{"compound": "Cl_O in low-density a-InGaZnO4 (4.75 g/cm³)", "system": "O site originally coordinated by three Zn at 1.95, 2.00 and 2.05 Å and one In at 2.06 Å", "method": "r2SCAN", "remark": "a learned potential made the glass; not checked against measurements; one site in one model; includes a lasting rearrangement of the glass", "O-vacancy filling reaction energy vs. ½Cl2 (q_empty = 0, q_filled = +1, E_F at CBM, favorable below zero) [eV]": -2.22, "O-vacancy filling reaction energy vs. ½Cl2 (q_empty = +2, q_filled = +1, E_F at CBM, favorable below zero) [eV]": -2.19}